Simulation summary

At the r2SCAN+rVV10, for the best-conducting or the mean polarisation level, tetragonal SrCu2Ge2 (space group I4/mmm) (remark: above a zero of ε1 at 1.90 eV that is too damped to count) shows a lowest plasmon energy for the electric field along the most conductive direction or averaged over directions of 13.99 eV.